DFT results

PET-OMat-S (machine-learned potential) gives W6CdSiSe6 [P-6] (remark: without LO-TO splitting) a top optical phonon of 236 cm⁻¹.

PBE+D3(BJ) gives ordered In0.25Ga0.75Te [P3m1] (cell parameters taken from InGa3Se4) (remark: without LO-TO splitting) a top optical phonon of 320 cm⁻¹.